DFT results

When the aqueous cleavage of the Si-N bond of Si(NH2)2-NH in the ring Si(NH2)2NH(SiH2NH) (a cluster model of silicon nitride) by F⁻ (associative pathway, 3 additional explicit waters, etchant concentration 1 mol/L) is calculated with LC-ωPBE-D3(BJ)/SMD//B3LYP-D4 (remark: this method missed its lab check; ωB97M-V's Si-N barriers are far below those from measured etch rates), the ΔG‡ at 25 °C (maximum rise in G from the reactants or any prior minimum) is 60.2 kJ/mol and the log10 of the reaction rate per bond in 1/s from the Eyring equation at 25 °C with 1 M etchant is 2.2.

We ran r2SCAN-D4/SMD//B3LYP-D4 on the cleavage of the Ga–O bond by H2O2 (O–O bond retained) in water for the GaF2(H2O)-OGa(OH)2(H2O) cluster model of Ga2O3 (3 additional explicit H₂O, etchant at 1 mol L⁻¹, path starting with binding of the new group at the metal center) (remark: this method missed its lab check; the metal has fewer neighbors than in many solids, so may react far more easily than its film; the metal may hold too few waters; ωB97M-V's barriers on metals are below measured ones; forms with a further bridge, which can be much lower, were left out) and found that its ΔG‡ at 25 °C (maximum rise in G from the reactants or any prior minimum) is 42.0 kJ/mol and its log10 of the reaction rate per bond in 1/s from the Eyring equation at 25 °C with 1 M etchant is 5.4.

When the aqueous cleavage of the Si-Si bond of SiH(SiH3)2-SiH3 (a cluster model of silicon) by water (helped by F⁻) (3 further explicit waters, etchant at 1 mol/L, associative path) is calculated with PBE0-D3(BJ)/SMD//B3LYP-D4 (remark: this method missed its lab check), the ΔG‡ at 25 °C (maximum rise in G from the reactants or any prior minimum) is 121.3 kJ/mol and the log10 of the reaction rate per bond in 1/s from the Eyring equation at 25 °C with 1 M etchant is -8.5.

When Ge–Ge bond rupture on H₂O attack in aqueous medium (germanium represented by the cluster Ge(GeH3)3–GeH3) (neat H₂O, 3 added explicit H₂O, direct route other than the lowest-lying one located, no intermediate adduct) is calculated with ωB97M-V/C-PCM//B3LYP-D4 (remark: this method missed its lab check; ωB97M-V's barriers for Ge and SiGe are far above those from measured etch rates), the ΔG‡ at 25 °C (maximum rise in G from the reactants or any prior minimum) is 211.1 kJ/mol.

We ran ωB97M-V/C-PCM//B3LYP-D4 on the cleavage of the Si–Cl bond in Si(SiH3)3–Cl (a cluster model of halogen-etched silicon) by H3PO4 in aqueous solution (associative pathway, 3 additional explicit waters, etchant concentration 1 mol/L) (remark: this method missed its lab check; rough, as its top isn't a saddle) and found that its ΔG‡ at 25 °C (maximum rise in G from the reactants or any prior minimum) is 54.3 kJ/mol and its log10 of the reaction rate per bond in 1/s from the Eyring equation at 25 °C with 1 M etchant is 3.3.

We ran ωB97M-V/C-PCM//B3LYP-D4 on aqueous acid attack by H3O⁺ on cluster-modeled SiO2 (Si(OH)3-OSi(OH)3) with hydrolytic Si-O bond rupture (associative pathway, 4 additional explicit waters, etchant concentration 1 mol/L) (remark: this method missed its lab check; probably too high, as the hydronium must stay beside the bond) and found that its ΔG‡ at 25 °C (maximum rise in G from the reactants or any prior minimum) is 81.6 kJ/mol and its log10 of the reaction rate per bond in 1/s from the Eyring equation at 25 °C with 1 M etchant is -1.5.

When aqueous Ge–Ge bond scission in the Ge model cluster Ge(GeH3)F2–GeH3 by HF (explicit solvation by 3 extra waters, 1 molar etchant, direct channel, not via an adduct) is calculated with r2SCAN-D4/SMD//B3LYP-D4 (remark: this method missed its lab check; ωB97M-V's barriers for Ge and SiGe are far above those from measured etch rates), the ΔG‡ at 25 °C (maximum rise in G from the reactants or any prior minimum) is 140.2 kJ/mol and the log10 of the reaction rate per bond in 1/s from the Eyring equation at 25 °C with 1 M etchant is -11.8.

When the wet-etch step in which aqueous HF2⁻ and NH4⁺ together break the Si-O bond of the SiO2 model Si(OH)2F-OSi(OH)3 (microsolvated by 3 additional H2O, c(preassociated etchant) = 1 mol/L, associative path) is calculated with PBE0-D3(BJ)/SMD//B3LYP-D4 (remark: this method missed its lab check), the ΔG‡ at 25 °C (maximum rise in G from the reactants or any prior minimum) is 44.9 kJ/mol and the decadic logarithm of the Eyring–Polanyi rate per bond in s⁻¹ at 25 °C with the pre-formed etchant complex at 1 mol dm⁻³ is 4.9.

When the aqueous cleavage of the Ge-H bond of GeH(GeH3)2-H (a cluster model of germanium) by OH⁻ with N(CH3)4⁺ (3 extra explicit H2O, [preassociated etchant] = 1 M, direct route, no adduct) is calculated with ωB97M-V/C-PCM//B3LYP-D4 (remark: this method missed its lab check; rough, as its top isn't a saddle; ωB97M-V's barriers for Ge and SiGe are far above those from measured etch rates), the ΔG‡ at 25 °C (maximum rise in G from the reactants or any prior minimum) is 125.0 kJ/mol and the decadic logarithm of the Eyring–Polanyi rate per bond in s⁻¹ at 25 °C with the pre-formed etchant complex at 1 mol dm⁻³ is -9.1.

When HF/HCl-induced Si–O scission in Si(OH)3-OSi(OH)3 (a cluster mimicking SiO2) in aqueous medium (3 extra explicit H2O, [preassociated etchant] = 1 M, associative alternative to the lowest-energy path found) is calculated with LC-ωPBE-D3(BJ)/SMD//B3LYP-D4 (remark: this method missed its lab check), the ΔG‡ at 25 °C (maximum rise in G from the reactants or any prior minimum) is 59.6 kJ/mol.

When the aqueous cleavage of the Ge-O bond of GeH2(SiH3)-OH (a cluster model of SiGe) by H3PO4 (3 further explicit waters, etchant at 1 mol/L, associative path) is calculated with ωB97M-V/SMD//B3LYP-D4 (remark: this method missed its lab check), the ΔG‡ at 25 °C (maximum rise in G from the reactants or any prior minimum) is 46.4 kJ/mol, the log10 of the reaction rate per bond in 1/s from the Eyring equation at 25 °C with 1 M etchant is 4.7 and the Eyring log(k2/M⁻¹ s⁻¹) per bond at 25 °C and infinite dilution is 4.7.

We ran ωB97M-V/SMD//B3LYP-D4 on the bond-cleaving attack of water, assisted by F⁻, on the Si–N bond of the Si3N4 cluster model Si(NHSiH3)2(OH)-NHSiH3 in the aqueous phase (associative pathway, 3 additional explicit waters, etchant concentration 1 mol/L) (remark: this method missed its lab check; ωB97M-V's Si-N barriers are far below those from measured etch rates) and found that its ΔG‡ at 25 °C (maximum rise in G from the reactants or any prior minimum) is 90.1 kJ/mol, its log10 of the reaction rate per bond in 1/s from the Eyring equation at 25 °C with 1 M etchant is -3.0 and its Eyring log(k2/M⁻¹ s⁻¹) per bond at 25 °C and infinite dilution is -3.0.